Crystal; Symmetry; System; Theory; Result
ScHf₃N₂; #164; -; r²SCAN; "surface energy of the easiest face's energetically favored termination at the upper limit of the N chemical potential 1.93 J/m2; work function Φ for the most stable facet and termination at the N-rich limit 4.31 eV"
HfTi₄N₄; #87; -; r²SCAN; "surface energy of the easiest face's energetically favored termination at the upper limit of the N chemical potential 1.59 J/m2; work function Φ for the most stable facet and termination at the N-rich limit 2.80 eV"
Mg5Ta3N8; R-3m; -; r²SCAN; "surface energy of the easiest face's energetically favored termination at the upper limit of the N chemical potential 1.20 J/m2; work function Φ for the most stable facet and termination at the N-rich limit 2.84 eV"
Zr₅BN₄; #87; -; r²SCAN; surface energy of the easiest face's energetically favored termination at the upper limit of the N chemical potential 1.57 J/m2
Zr₃ZnN; #63; -; r²SCAN; "surface energy of the easiest face's energetically favored termination at the upper limit of the N chemical potential 1.80 J/m2; work function Φ for the most stable facet and termination at the N-rich limit 3.71 eV"
HfTiCN; R3m; -; r²SCAN; surface energy of the easiest face's energetically favored termination at the upper limit of the N chemical potential 2.82 J/m2
MgHf₃N₄; #221; -; r²SCAN; "surface energy of the easiest face's energetically favored termination at the upper limit of the N chemical potential 1.51 J/m2; work function Φ for the most stable facet and termination at the N-rich limit 2.18 eV"
Hf₃BN₂; #63; rich: N; r²SCAN; "surface energy of the easiest face's energetically favored termination at the upper limit of the N chemical potential 1.44 J/m2; work function Φ for the most stable facet and termination at the N-rich limit 1.83 eV"
ordered Hf₀.₅Zr₁.₅N; #164; rich: N; GGA-PBEsol; "surface energy of the easiest face's energetically favored termination at the upper limit of the N chemical potential 1.80 J/m2; work function Φ for the most stable facet and termination at the N-rich limit 3.84 eV"
Zr₂ZnN; #194; rich: N; r²SCAN; "surface energy of the easiest face's energetically favored termination at the upper limit of the N chemical potential 1.65 J/m2; work function Φ for the most stable facet and termination at the N-rich limit 4.09 eV"
HgTi₃N₂; #194; -; r²SCAN; "surface energy of the easiest face's energetically favored termination at the upper limit of the N chemical potential 1.71 J/m2; work function Φ for the most stable facet and termination at the N-rich limit 3.75 eV"